Calculated properties

Within LDA, the (100) surface of WMoN2 in Imm2 (5.7 Å film) (remark: doubtful: it includes the strain energy of another functional's geometry) is found to have a specific surface energy of 2.50 J/m².

A (1 0 0) slab of LaMnRuSi2 in #119 (thickness t = 8.1 Å) was studied in WC (remark: doubtful: it includes the strain energy of another functional's geometry), where its specific surface energy equals 2.07 J/m².

A (0 0 1) slab of MgO5Zr2 in #63 (thickness t = 10.4 Å) was studied in PBE+rVV10L (remark: doubtful: it includes the strain energy of another functional's geometry), where its specific surface energy equals 1.62 J/m².

Within PBEsol, a (1 1 0) slab of MoSi6W2 in #139 (thickness t = 4.5 Å) is found to have a specific surface energy of 2.46 J/m².